1. Mo4Ta3 (space group I4/mmm), (001) surface, d_slab = 11.2 Å: r2SCAN average nearest-neighbour interatomic distance 2.736 Å, film thickness measured between the outermost atomic centers 9.436 Å, closest atom–atom distance 2.699 Å
2. PbLaO (space group P4/nmm): SevenNet-0 (machine-learned potential) average volume per atom 25.3 A^3/atom